Simulation summary

rev-vdW-DF2 on r²SCAN+rVV10 geometries predicts that the reaction Si-O + H2 → Si-H + H-O of one molecule with one Si-O bond in densified amorphous SiO2 network (for one 1.65 Å Si–O bond selected for low product energy, attacked Si coordinated by 4 O, leaving O by 2 Si, Si–O–Si angle 124°) (remark: barely checked against measurements; the glass is a bond-switching model; probably about 0.2 eV too low, to judge by coupled cluster on molecules) has an E(TS) − E(free molecule) − E(empty glass) of 2.12 eV and an activation barrier ΔE‡ referenced to the molecule's most stable precursor state at the bond of 1.88 eV.